r2SCAN meta-GGA predicts that Ar at the Σ13 (510)[001] symmetric tilt grain boundary in bcc Mo (most stable solute configuration, Γ = 1/0.76 atoms/nm²) has a d$_{min}$(Ar-Mo) at the Ar solute of 2.41 Å, a Bader partial charge of the Ar impurity atom of -0.27 e and a Voronoi volume V$_V$ of solute Ar of 18.7 Å³.